{"formula": "surface reaction Ru(acac)2(ads) → Ru(CH₃C(O)CHC(CH₂)O)(acac)(ads) + H(ads) on Ru(0001)", "case": "acac: acetylacetonate", "xc": "harmonic transition-state theory on r²SCAN+rVV10//rev-vdW-DF2", "remark": "the same calculation in rev-vdW-DF2 missed its lab check on barriers", "log10 k_fwd (s⁻¹) at 200 °C": 12.7, "log10 k_fwd (s⁻¹) at 300 °C": 12.8, "log10 k_fwd (s⁻¹) at 400 °C": 12.9, "log10 of the backward rate constant in site⁻¹ s⁻¹ at 300 °C and unit coverages": 4.4}
{"formula": "Si₄O₅N₂/Si(001) stack", "case": "Si atom (bonded to 2 O at 1.62 to 1.66 Å and 2 Si at 2.38 to 2.50 Å; 0.5 Å into the Si from the interface) in a stack", "xc": "r²SCAN ΔSCF on HSE06 geometries", "remark": "atoms' shifts narrowly missed their lab check; one small model of the interface; the frozen core made Si's shifts 12% too large in test molecules", "ΔBE(Si 2p) vs. the mean in the Si interior [eV]": 2.23}